- gaseous CNMe, name: methyl isocyanide: G0W0@ωB97X-D3(BJ)//ωB97X-D3(BJ) (remark: not checked against measurements) binding energy of occupied level 5 (counted from the highest, with levels of like energy grouped) 25.2 eV, binding energy of occupied level 6 (counted from the highest, with levels of like energy grouped) 30.2 eV